PBE0-D3(BJ) on r²SCAN+rVV10 geometries predicts that the reaction Al-O + NH3 → Al-NH2 + H-O of one molecule with one Al-O bond in HfAl2O5 in non-crystalline form (local geometry of one bond selected for a low transition state: length 1.8 Å, Al–O–Al angles involving it 120° and 131°, 4 O nearest neighbours at the attacked Al, 3 Al at the leaving O) (remark: not checked against measurements; a learned potential made the glass; other bonds change too; the search is unsure in glasses with a metal; includes a lasting rearrangement of the glass) has an energy of the molecular precursor state relative to the gas-phase molecule plus the empty glass of 0.17 eV. rev-vdW-DF2 on r²SCAN+rVV10 geometries predicts that the reaction Si-CH3 + HBr → Si-Br + CH4 of one molecule with one Si-CH3 bond in methyl-terminated OSG (SiCOH) with Me/Si ≈ 0.67 (Si27C18O45H54 cell) (a single 1.85 Å bond, picked for its low product energy, between the attacked Si (bound to 3 O, 1 C) and the leaving C (bound to 3 H, 1 Si, angles to the bond 111°, 111°, 111°)) (remark: not checked against measurements; the glass is a bond-switching model) has an energy of the molecular precursor state relative to the gas-phase molecule plus the empty glass of -0.08 eV. rev-vdW-DF2 on r²SCAN+rVV10 geometries predicts that the reaction Si-OH + HCl → Si-Cl + H2O of one molecule with one Si-OH bond in amorphous SiO2 with one OH group per six Si atoms (Si36O75H6 model) (at one Si–O–H site with a 124° angle, chosen for a low-energy product, scissile bond 1.62 Å, 4 O on the attacked Si, 1 H and 1 Si on the leaving O) (remark: not checked against measurements; the glass is a bond-switching model) has an energy of the molecular precursor state relative to the gas-phase molecule plus the empty glass of -0.15 eV. r²SCAN on r²SCAN+rVV10 geometries predicts that the reaction Si-O + H2O → Si-OH + H-O of one molecule with one Si-O bond in amorphous CaMgSi2O6 (at one 1.91 Å bond picked for a low product, with the attacked Si bonded to 5 O, and the leaving O to 2 Si and 1 Mg at angles of 93° and 138° to the bond) (remark: not checked against measurements; a learned potential made the glass; other bonds change too; the search is unsure in glasses with a metal) has an energy of the molecular precursor state relative to the gas-phase molecule plus the empty glass of -0.44 eV. r²SCAN on r²SCAN+rVV10 geometries predicts that the reaction Si-O + H2O → Si-OH + H-O of one molecule with one Si-O bond in non-crystalline SiOₓ of composition x = 1.5 (Si44O66 cell) (single bond of length 1.64 Å chosen for a low saddle-point energy, nearest neighbours 3 O and 1 Si for the attacked Si and 2 Si for the leaving O, angle at the latter 141°) (remark: not checked against measurements; the glass is a bond-switching model) has an energy of the molecular precursor state relative to the gas-phase molecule plus the empty glass of -0.26 eV. r²SCAN+rVV10 predicts that the reaction Si-CH3 + HF → Si-F + CH4 of one molecule with one Si-CH3 bond in Si22C22O33H66 supercell representing low-k OSG (SiCOH) with one terminal methyl per Si (single site chosen for a low-energy transition state: bond length 1.86 Å, Si under attack with 2 O and 2 C neighbors, departing C with 3 H and 1 Si neighbors and angles to the bond of 110°, 111° and 112°) (remark: not checked against measurements; the glass is a bond-switching model) has an energy of the molecular precursor state relative to the gas-phase molecule plus the empty glass of -0.53 eV. rev-vdW-DF2 on r²SCAN+rVV10 geometries predicts that the reaction Si-CH3 + NH3 → Si-NH2 + CH4 of one molecule with one Si-CH3 bond in low-k organosilicate glass (SiCOH) with a 1:3 CH3:Si ratio (Si30C10O55H30 supercell) (single typical site: bond length 1.83 Å, Si under attack with 3 O and 1 C neighbors, departing C with 3 H and 1 Si neighbors and angles to the bond of 109°, 111° and 112°) (remark: not checked against measurements; the glass is a bond-switching model) has an energy of the molecular precursor state relative to the gas-phase molecule plus the empty glass of -0.36 eV. r²SCAN on r²SCAN+rVV10 geometries predicts that the reaction Si-Si + HCl → Si-Cl + H-Si of one molecule with one Si-Si bond in a-SiC:H with 42 at.% H (modeled as Si40C44H60) (local geometry of one site picked for a low-lying saddle point: 2.28 Å bond from the attacked Si (bound to 2 C, 2 Si) to the leaving Si (bound to 3 C, 1 Si, angles to the bond 103°, 112° and 117°)) (remark: not checked against measurements; the glass is a bond-switching model) has an energy of the molecular precursor state relative to the gas-phase molecule plus the empty glass of 0.46 eV. r²SCAN+rVV10 predicts that the reaction B-C + HF → B-F + H-C of one molecule with one B-C bond in SiBCN glass (H atomic fraction 8%, model stoichiometry Si28B24N54C8H10) (attack on B bonded to 2 N and 1 C, at one 1.55 Å bond chosen for a low-energy TS, the leaving C linked to 3 B and 1 Si with angles of 93°, 99° and 105° to that bond) (remark: not checked against measurements; the glass is a bond-switching model; this glass's gap and easiest reactions may be those of defects) has an energy of the molecular precursor state relative to the gas-phase molecule plus the empty glass of -0.88 eV. PBE0-D3(BJ) on r²SCAN+rVV10 geometries gives the reaction Si-N + CH3OH → Si-OCH3 + H-N of one molecule with one Si-N bond in amorphous SiCN:H with a hydrogen content of 39 at.% (simulation cell Si36N22C28H54) (at one 1.77 Å bond chosen for its low-energy transition state, attacked Si coordinated by 2 N and 2 C, leaving N by 1 H and 2 Si at 116° and 118° to that bond) (remark: not checked against measurements; the glass is a bond-switching model) an energy of the molecular precursor state relative to the gas-phase molecule plus the empty glass of -0.56 eV. rev-vdW-DF2 on r²SCAN+rVV10 geometries gives the reaction Si-F + H2O → Si-OH + HF of one molecule with one Si-F bond in fluorosilicate glass (SiOF) with 7 atomic percent fluorine (model composition Si36F8O68) (scissile bond 1.58 Å, one site picked for a low-lying TS, Si reaction center bound to 1 F and 3 O, departing F bound to 1 Si) (remark: not checked against measurements; the glass is a bond-switching model) an energy of the molecular precursor state relative to the gas-phase molecule plus the empty glass of 0.28 eV. r²SCAN+rVV10 gives the reaction Si-O + H2S → Si-SH + H-O of one molecule with one Si-O bond in SiO2 in non-crystalline form (single 1.64 Å bond picked for low TS energy, attacked Si 4-fold coordinated by O, leaving O 2-fold coordinated by Si, bond angle at that O 128°) (remark: not checked against measurements; a learned potential made the glass) an energy of the molecular precursor state relative to the gas-phase molecule plus the empty glass of -0.42 eV. rev-vdW-DF2 on r²SCAN+rVV10 geometries predicts that the reaction Si-N + CH3OH → Si-OCH3 + H-N of one molecule with one Si-N bond in hydrogenated amorphous silicon nitride (a-SiN:H, 20 at.% H, Si44N62H26 supercell) (at one 1.79 Å bond picked for a low transition state, with the attacked Si bonded to 1 H and 3 N, and the leaving N to 1 H and 2 Si at angles of 119° and 126° to the bond) (remark: not checked against measurements; the glass is a bond-switching model; includes a lasting rearrangement of the glass) has an energy of the molecular precursor state relative to the gas-phase molecule plus the empty glass of -0.13 eV. PBE0-D3(BJ) on r²SCAN+rVV10 geometries predicts that the reaction Si-H + H2 → Si-H + H2 of one molecule with one Si-H bond in amorphous H12Si108 (a-Si:H, 10 at.% H) (one typical site, bond length 1.5 Å, first shell of attacked Si: H 1.50 Å, Si 2.38 Å, Si 2.39 Å, Si 2.41 Å, first shell of leaving H: 1 Si) (remark: not checked against measurements; a learned potential made the glass; some cells of the glass have a lower form) has an energy of the molecular precursor state relative to the gas-phase molecule plus the empty glass of 0.04 eV. r²SCAN+rVV10 gives the reaction Si-O + HBr → Si-Br + H-O of one molecule with one Si-O bond in Si32P4O74 model of phosphosilicate glass with one phosphorus atom per eight silicon atoms (single 1.63 Å bond picked for low TS energy, attacked Si 4-fold coordinated by O, leaving O 2-fold coordinated by Si, bond angle at that O 127°) (remark: not checked against measurements; the glass is a bond-switching model) an energy of the molecular precursor state relative to the gas-phase molecule plus the empty glass of -0.33 eV. rev-vdW-DF2 on r²SCAN+rVV10 geometries gives the reaction In-O + H2O → In-OH + H-O of one molecule with one In-O bond in In2O3 in non-crystalline form (one scissile bond of 2.07 Å chosen for a low-energy transition state and product, 5 O around the attacked In, 3 In around the leaving O at 90° and 143° to the scissile bond) (remark: not checked against measurements; a learned potential made the glass; other bonds change too; the search is unsure in glasses with a metal) an energy of the molecular precursor state relative to the gas-phase molecule plus the empty glass of 0.44 eV. rev-vdW-DF2 on r²SCAN+rVV10 geometries predicts that the reaction Si-N + H2 → Si-H + H-N of one molecule with one Si-N bond in SiOCN glass (H atomic fraction 11%, model stoichiometry Si40O40N18C10H14) (one site chosen for a low-lying TS, bond length 1.73 Å, attacked Si neighbors: 2 O + 1 N + 1 C, leaving N neighbors: 3 Si, angles to the bond: 107°, 135°) (remark: not checked against measurements; the glass is a bond-switching model) has an energy of the molecular precursor state relative to the gas-phase molecule plus the empty glass of -0.14 eV. rev-vdW-DF2 on r²SCAN+rVV10 geometries predicts that the reaction Zr-O + HCl → Zr-Cl + H-O of one molecule with one Zr-O bond in ZrO2 in non-crystalline form (single 2 Å bond picked for low TS energy, attacked Zr 6-fold coordinated by O, leaving O 2-fold coordinated by Zr, bond angle at that O 146°) (remark: not checked against measurements; a learned potential made the glass; other bonds change too; the search is unsure in glasses with a metal) has an energy of the molecular precursor state relative to the gas-phase molecule plus the empty glass of 0.90 eV. r²SCAN on r²SCAN+rVV10 geometries gives the reaction P-O + H2 → P-H + H-O of one molecule with one P-O bond in BPSG dielectric containing three boron and two phosphorus atoms per 14 silicon atoms (represented by Si28B6P4O75) (at one 1.58 Å bond between the attacked P (bonded to 4 O) and the leaving O (bonded to 1 P and 1 Si, bond angle 122°), selected for its low transition state) (remark: not checked against measurements; the glass is a bond-switching model) an energy of the molecular precursor state relative to the gas-phase molecule plus the empty glass of 0.03 eV. rev-vdW-DF2 on r²SCAN+rVV10 geometries predicts that the reaction Ti-O + H2O → Ti-OH + H-O of one molecule with one Ti-O bond in TiO2 in non-crystalline form (local geometry of one bond selected for a low transition state: length 1.92 Å, Ti–O–Ti angles involving it 105° and 114°, 5 O nearest neighbours at the attacked Ti, 3 Ti at the leaving O) (remark: not checked against measurements; a learned potential made the glass; other bonds change too; the search is unsure in glasses with a metal) has an energy of the molecular precursor state relative to the gas-phase molecule plus the empty glass of -0.86 eV. r²SCAN on r²SCAN+rVV10 geometries predicts that the reaction Si-O + HF → Si-F + H-O of one molecule with one Si-O bond in amorphous Si-O-C network in which 9% of the atoms are C and none are H (model stoichiometry Si42C10O64) (local geometry of one 1.68 Å bond selected for low product-state energy: target Si linked to 3 O and 1 C, outgoing O to 2 Si with a bridging angle of 125°) (remark: not checked against measurements; the glass is a bond-switching model) has an energy of the molecular precursor state relative to the gas-phase molecule plus the empty glass of -0.31 eV. PBE0-D3(BJ) on r²SCAN+rVV10 geometries gives the reaction Si-O + HBr → Si-Br + H-O of one molecule with one Si-O bond in OSG (SiCOH) with a Si-CH2-Si to Si-O-Si ratio of 1:3 (Si32C16O48H32 cell) (single site chosen for a low-energy transition state: bond length 1.63 Å, Si under attack with 3 O and 1 C neighbors, departing O with 2 Si neighbors and a bond angle of 130°) (remark: not checked against measurements; the glass is a bond-switching model) an energy of the molecular precursor state relative to the gas-phase molecule plus the empty glass of -0.29 eV. r²SCAN+rVV10 gives the reaction Si-O + H2O → Si-OH + H-O of one molecule with one Si-O bond in MgSiO3 in non-crystalline form (at a 1.62 Å scissile bond chosen as representative, where the attacked silicon has 4 O ligands and the leaving oxygen binds 1 Si and 2 Mg at 98° and 130° to the bond) (remark: not checked against measurements; a learned potential made the glass; other bonds change too; the search is unsure in glasses with a metal) an energy of the molecular precursor state relative to the gas-phase molecule plus the empty glass of -1.20 eV. PBE0-D3(BJ) on r²SCAN+rVV10 geometries gives the reaction Si-Si + H2O → Si-OH + H-Si of one molecule with one Si-Si bond in silicon-rich hydrogenated amorphous silicon nitride (SiN:H) with 13% H (modelled as Si52N56H16) (at one 2.37 Å bond picked for a low product, with the attacked Si bonded to 3 N and 1 Si, and the leaving Si to 3 N and 1 Si at angles of 98°, 98° and 117° to the bond) (remark: not checked against measurements; the glass is a bond-switching model) an energy of the molecular precursor state relative to the gas-phase molecule plus the empty glass of 0.41 eV. rev-vdW-DF2 on r²SCAN+rVV10 geometries predicts that the reaction Ge-O + HF → Ge-F + H-O of one molecule with one Ge-O bond in GeO2 in non-crystalline form (at one 1.76 Å bond picked as typical, with the attacked Ge bonded to O at 1.75, O at 1.76, O at 1.77 and O at 1.77 Å, and the leaving O to 2 Ge at an angle of 126° to the bond) (remark: not checked against measurements; a learned potential made the glass) has an energy of the molecular precursor state relative to the gas-phase molecule plus the empty glass of -0.51 eV. PBE0-D3(BJ) on r²SCAN+rVV10 geometries gives the reaction Si-N + H2S → Si-SH + H-N of one molecule with one Si-N bond in amorphous Si3N4 (at one 1.81 Å bond picked as typical, with the attacked Si bonded to 4 N, and the leaving N to 3 Si at angles of 114° and 125° to the bond) (remark: not checked against measurements; a learned potential made the glass; other bonds change too) an energy of the molecular precursor state relative to the gas-phase molecule plus the empty glass of 3.29 eV. r²SCAN+rVV10 predicts that the reaction Si-O + HBr → Si-Br + H-O of one molecule with one Si-O bond in Si2N2O in non-crystalline form (one bond selected for low TS and product energies, r = 1.63 Å, CN(attacked Si) = 3 O + 1 N, CN(leaving O) = 2 Si, angle at the leaving atom 120°) (remark: not checked against measurements; a learned potential made the glass) has an energy of the molecular precursor state relative to the gas-phase molecule plus the empty glass of 0.25 eV. PBE0-D3(BJ) on r²SCAN+rVV10 geometries gives the reaction As-As + H2O → As-OH + H-As of one molecule with one As-As bond in As2Se3 in non-crystalline form (at one 2.48 Å bond picked as typical, with the attacked As bonded to 2 Se and 1 As, and the leaving As to 2 Se and 1 As at angles of 87° and 88° to the bond) (remark: not checked against measurements; a learned potential made the glass) an energy of the molecular precursor state relative to the gas-phase molecule plus the empty glass of -0.45 eV.